First-principles data

## intermetallic TaWCr2 in P4/mmm, No. 123
r²SCAN+rVV10 results
DOS near EF (about ±0.4 eV): 0.593 states/eV per atom

## InGa6As6Sb in Cm, No. 8, neutral In antisite on the Ga site (site 1 of 6), 42-atom cell, chemical potentials of the pure elements
r²SCAN+rVV10 results
remark: doubtful: it includes the strain energy of another functional's geometry
ΔEf: 0.47 eV

## AuBiOSe in P2_1, No. 4, Te at the Se position (site 1 of 2), site fraction 1/8
HSE06 results
calculated largest gap near EF: 1.278 eV
calculated energy gap between occupied and unoccupied states: 1.278 eV

## Ta3In2Se6 in R32, (10-11) surface, 5.0 Å film
r2SCAN results
remark: doubtful: it includes the strain energy of another functional's geometry
surface energy per unit area: 0.72 J/m2

## intermetallic WMoNi2 in P4/mmm, No. 123, vanadium at the W position, site fraction 1/8
r2SCAN results
substitution energy: -0.70 eV

## Co4Ni5 in I4/mmm, (100) surface, 14.7 Å film
r²SCAN+rVV10 results
remark: doubtful: it includes the strain energy of another functional's geometry
surface energy per unit area: 2.91 J/m2

## AlGeO3 in P-31m, No. 162
WC results
conduction-band effective mass: 0.39 m0

## aluminum oxide (Al2O3) in Cmc2_1, No. 36, (100)-oriented surface, film thickness 9.7 Å
HSE06 results
calculated energy band gap: 4.03 eV
experiment: bulk Al2O3 (phase not stated): band gap 8.86 eV (perpendicular)

## intermetallic WMoIrAg in Pmm2, No. 25, neutral vacancy on the Ag sublattice (next to 4 Ag, 2 Mo and 6 W), 32-atom cell, chemical potentials of the pure elements
PET-OMat-S (machine-learned potential) results
ΔEf: 1.43 eV

## intermetallic BaRhCu2 in R-3m, No. 166
r²SCAN+SOC results
remark: doubtful: it includes the strain energy of another functional's geometry
E_form: -0.11 eV atom⁻¹

## Bi2Si3O9 in P6_3/m, No. 176, Mn at the Si position, site fraction 1/6
r²SCAN+rVV10 results
total magnetic moment per cell: 3 μB
highest spin magnetic moment among all atomic sites: 2.230 μB

## Ti4GeN2 in Cmcm, No. 63, Sn at the Ge position, site fraction 1/6
PBEsol results
DOS near EF (about ±0.4 eV): 0.495 states/eV per atom